Computed values

According to DFT (r2SCAN), Au1 Pd1 Ti1 Zr1 in No. 99 has a ⟨V_Bader⟩(Zr) of 16.1 Å³, a ⟨V_Bader⟩(Ti) of 13.1 Å³, a ⟨V_Bader⟩(Pd) of 19.6 Å³ and a ⟨V_Bader⟩(Au) of 22.0 Å³.

According to r2SCAN+rVV10, Cl12 Ge1 Pb5 in No. 12 has an energy above the ground-state hull of 98 meV/atom, an E_coh of 3.24 eV atom⁻¹, a density of 4.81 g cm⁻³ and an E_form (SOC) of -1.194 eV atom⁻¹.

At the DFT (r2SCAN) level, Ca3 Rh2 Sb3 in No. 63 shows a C_abs/V of a small sphere in water (400–700 nm) of 19 μm²/μm³ and a C_abs/V of a small sphere in water (700–1350 nm) of 8.1 μm²/μm³.

According to DFT (r2SCAN), Mg1 O6 Re1 Yb2 in No. 14 has a volume of 11.4 Å^3/atom.

At the DFT (r2SCAN) level, Au1 Ni4 Y1 in No. 216 shows a Ni-projected spin moment magnitude from a calculation with spin-orbit coupling of 0.38 Bohr magnetons and a total spin moment M_spin with spin–orbit coupling (SOC) of 1.24 μB per formula unit.

At the DFT (r2SCAN) level, Ca2 Cu1 Ga1 in No. 11 shows a bare intraband plasma frequency ħω_p of 3.79 eV, a lowest of the three principal unscreened plasma energies of 2.08 eV, a ħω of the lowest plasmon of 11.11 eV, a plasmonic quality factor −ε1/ε2 at 633 nm of 0.85, a solar absorptance αs (opaque) of 33 % and a VLT (10 nm film) of 44 %.

According to hybrid DFT (HSE06), Rb2Ni3F8 in C2/m has a size of the largest magnetic moment inside any nickel atomic sphere of 1.76 Bohr magnetons.

According to DFT (r2SCAN), Co1 Pt1 in No. 51 has a total magnetic moment per atom of 1.28 μB per atom. Measurements on Co1 Pt1 (tetragonal, P4/mmm) find a saturation moment per atom of 1.18 μB.